Simulation summary

H interstitial near the nitrided SiO₂/4H-SiC interface on the polar (0001) and (000-1) faces, Si-face 4H-SiC(0001) with nitrided SiO₂, in the amorphous SiO₂ 3.5 Å from interface 1, coordinated to 1 C at charge +1 and 1 Si at charge -1 | HSE06 (remark: one site in one model; a metastable level; its depth differs with its charge; this method missed its lab check) | 0/-1 CTL referenced to the 4H-SiC VBM 1.28 eV | ε(0/-1) relative to the conduction band minimum of 4H-SiC, measured downward 1.86 eV | Fermi level above the amorphous SiO₂ VBM at which charge states 0 and -1 have equal formation energy 3.81 eV | CTL (0/-1) depth below the a-SiO₂ CBM 3.67 eV
near-interface V_O at the 4H-SiC(0001)/Al₂O₃ interface, 5.3 Å from the C-face 4H-SiC (000-1) interface (interface 2) into the amorphous Al₂O₃, bonded to 3 Al | HISS (remark: one site in one model; a metastable level in HSE06; not converged with the cell's size; the same calculation in HSE06 missed its lab check) | +1/0 CTL referenced to the 4H-SiC VBM 2.09 eV